Calculated properties

Crystal	Case	Functional	Remark	²³Na HFC principal value Ai (smallest in magnitude) [MHz]	A(²³Na) principal component of intermediate magnitude [MHz]	Principal ²³Na hyperfine coupling constant (largest in magnitude) [MHz]
rock-salt magnesium oxide	complex formed by sodium on the magnesium site and interstitial hydrogen (Na_Mg–H_i), charge -1, spin 1/2, about C3v symmetry, nucleus: Na with 1 H at 1.84 Å and 6 O at 2.18 to 2.30 Å, part of the defect, 1.84 Å from the atom with the most spin	HSE	this charge is never the stable one; the isotropic part lacks core polarization	-1.73	-1.73	12.4